PET-MAD-S 1.6 (machine-learned potential) gives RbMgInP2 in P-4m2 a lowest q = 0 optical phonon frequency ν_opt (minus sign if imaginary) of 63.29 1/cm.

PET-OMat-S+D3(BJ) (machine-learned potential) predicts that WMoO4 in P-6m2 (-1% biaxial strain in the (0001) plane) has a lowest q = 0 optical phonon frequency ν_opt (minus sign if imaginary) of 22.36 1/cm.

GGA-PBEsol predicts that Cu2AuIn in F-43m (at 4 GPa) has a lowest q = 0 optical phonon frequency ν_opt (minus sign if imaginary) of 112.0 1/cm.

PET-OMAD-S (machine-learned potential) gives In2PSb in P3m1 a lowest q = 0 optical phonon frequency ν_opt (minus sign if imaginary) of 36.59 1/cm.

PBEsol+D3 gives BiSbSe2Te in R3m a lowest q = 0 optical phonon frequency ν_opt (minus sign if imaginary) of 59.05 1/cm.

SevenNet-l3i5 (machine-learned potential) gives ordered GaP0.8As0.2 in R3m a lowest q = 0 optical phonon frequency ν_opt (minus sign if imaginary) of 48.45 1/cm.

DFT-LDA predicts that Pb2ZnF6 in I4/mmm has a lowest q = 0 optical phonon frequency ν_opt (minus sign if imaginary) of -51.86 1/cm.

PET-OMat-S (machine-learned potential) predicts that GaPb3 in Fm-3m has a lowest q = 0 optical phonon frequency ν_opt (minus sign if imaginary) of 51.01 1/cm.

GGA-PBE gives GeSi3 in P3m1 (-1.2% biaxial strain in the (0001) plane) a lowest q = 0 optical phonon frequency ν_opt (minus sign if imaginary) of 87.47 1/cm.

GGA-PBEsol gives ZrSi4C5 in P3m1 a lowest q = 0 optical phonon frequency ν_opt (minus sign if imaginary) of 49.96 1/cm.

PET-OMat-S (machine-learned potential) gives PbSiGe2 in Cm a lowest q = 0 optical phonon frequency ν_opt (minus sign if imaginary) of 33.62 1/cm.

rVV10 gives AlBNSb in P-6m2 a lowest q = 0 optical phonon frequency ν_opt (minus sign if imaginary) of -222.5 1/cm.

GFN1-xTB (tight binding) gives ordered Sn0.1Si0.9 in I-4 a lowest q = 0 optical phonon frequency ν_opt (minus sign if imaginary) of 98.94 1/cm.

SevenNet-0 (machine-learned potential) gives Li6ZnCl8 in Fm-3m a lowest q = 0 optical phonon frequency ν_opt (minus sign if imaginary) of 101.1 1/cm.

r²SCAN gives silver selenide in I4/mmm a lowest q = 0 optical phonon frequency ν_opt (minus sign if imaginary) of 65.67 1/cm.

PET-MAD-S 1.6 (machine-learned potential) predicts that YSc2InN4 in I-4m2 has a lowest q = 0 optical phonon frequency ν_opt (minus sign if imaginary) of 148.9 1/cm.

GGA-PBEsol predicts that AsTaO4 in Cmmm has a lowest q = 0 optical phonon frequency ν_opt (minus sign if imaginary) of -225.1 1/cm.

r2SCAN+D3(BJ)-ATM gives α-SnO in P4/nmm (+1.5% biaxial strain in the (001) plane) a lowest q = 0 optical phonon frequency ν_opt (minus sign if imaginary) of 111.6 1/cm.

GGA-PBEsol gives MgSc2S4 in Fd-3m (on the lattice of MgIn2S4) a lowest q = 0 optical phonon frequency ν_opt (minus sign if imaginary) of 91.39 1/cm.

rev-vdW-DF2 predicts that GeSSe in P3m1 has a lowest q = 0 optical phonon frequency ν_opt (minus sign if imaginary) of 133.7 1/cm.

r2SCAN+D3(BJ) predicts that CdI2-type tin diselenide (+3.6% shear strain between [1-100] and [0001]) has a lowest q = 0 optical phonon frequency ν_opt (minus sign if imaginary) of 121.5 1/cm.

GGA-PBE gives nickel disilicide in Fm-3m (+5.4% shear strain between [001] and [110]) a lowest q = 0 optical phonon frequency ν_opt (minus sign if imaginary) of 279.1 1/cm.

PET-OMAD-S (machine-learned potential) gives NiCuAl2 in P4/mmm (+4.5% biaxial strain in the (001) plane) a lowest q = 0 optical phonon frequency ν_opt (minus sign if imaginary) of 144.4 1/cm.

PET-MAD-S 1.6 (machine-learned potential) gives cubic potassium antimonide a lowest q = 0 optical phonon frequency ν_opt (minus sign if imaginary) of 61.42 1/cm.